Computed values

We ran r2SCAN+rVV10 on amorphous Al72Si18Ca10 oxide (remark: a learned potential made the glass) and found that its electronic contribution to the dielectric constant is 2.68 and its zero-frequency dielectric constant is 8.40.
When amorphous In71Al22Zn7 oxide is calculated with r2SCAN+rVV10 (remark: a learned potential made the glass), the electronic contribution to the dielectric constant is 4.12 and the zero-frequency dielectric constant is 15.3.
We ran r2SCAN+rVV10 on a-Hf15.2Al9La7.6Zr4.3O63.9 (remark: a learned potential made the glass) and found that its electronic contribution to the dielectric constant is 4.02 and its zero-frequency dielectric constant is 18.8.
We ran r2SCAN+rVV10 on a-Hf15.8Ba13.4La10.3O60.5 (remark: a learned potential made the glass) and found that its electronic contribution to the dielectric constant is 3.91 and its zero-frequency dielectric constant is 19.1.
We ran r2SCAN+rVV10 on amorphous Hf83Zr17 oxide (remark: a learned potential made the glass) and found that its electronic contribution to the dielectric constant is 4.40 and its zero-frequency dielectric constant is 21.6.
When a-In30.8Zn7.8Sn2.5O58.9 is calculated with r2SCAN+rVV10 (remark: a learned potential made the glass), the electronic contribution to the dielectric constant is 4.53 and the zero-frequency dielectric constant is 14.9.
When a-Hf24.2Al16.8O30.1N28.9 is calculated with r2SCAN+rVV10 (remark: a learned potential made the glass), the electronic contribution to the dielectric constant is 5.17 and the zero-frequency dielectric constant is 19.3.
We ran r2SCAN+rVV10 on a-La21.3Al17.1Hf4.3O39.5N17.8 (remark: a learned potential made the glass) and found that its electronic contribution to the dielectric constant is 4.52 and its zero-frequency dielectric constant is 21.0.
We ran r2SCAN+rVV10 on amorphous As28Ge8Te40Se24 (remark: a learned potential made the glass) and found that its electronic contribution to the dielectric constant is 12.9 and its zero-frequency dielectric constant is 19.7.
We ran r2SCAN+rVV10 on amorphous germanium-tellurium-selenium-sulfur (32 at.% Ge, 24 at.% Te, 25 at.% Se and 19 at.% S) (remark: a learned potential made the glass) and found that its electronic contribution to the dielectric constant is 8.35 and its zero-frequency dielectric constant is 13.1.
When amorphous C43H32B25 at 2.374 g/cm³ is calculated with r2SCAN+rVV10 (remark: a learned potential made the glass; the glass is under strong stress), the electronic contribution to the dielectric constant is 9.42 and the zero-frequency dielectric constant is 13.1.
When a-Al24.2Hf11.3Si4.8O41.8N17.9 is calculated with r2SCAN+rVV10 (remark: a learned potential made the glass), the electronic contribution to the dielectric constant is 3.79 and the zero-frequency dielectric constant is 11.5.